DFT results

Q: What does HSE06 on r²SCAN geometries give for an O atom (bonded to 2 Ga and 1 Zn at 1.83 to 1.97 Å) in non-crystalline InGaZnO₄ formed by cooling at 3 kelvin per picosecond (undefected host, quenched structure no. 3) (remark: such values missed their lab check; a learned potential made the glass)?
A: The ¹⁷O QCC (C_Q) is 6.11 MHz.